compound & symmetry & case & theory & result \\
\hline
HfZr$_{2}$TiO$_{8}$ & Pm & - & r2SCAN & computed minimum direct band gap 2.805 eV \\
NaCuS & P4/nmm & - & PBEsol & E$_{form}$ -0.65 eV atom⁻¹ \\
Pb$_{2}$AlBiO$_{6}$ & Fm$\bar{3}$m & at 12 GPa & SevenNet-l3i5 (machine-learned potential) & average volume per atom 12.4 Å^3/atom \\
ZrPb3S8 & - & sheet & PBE & EA 6.52 eV \\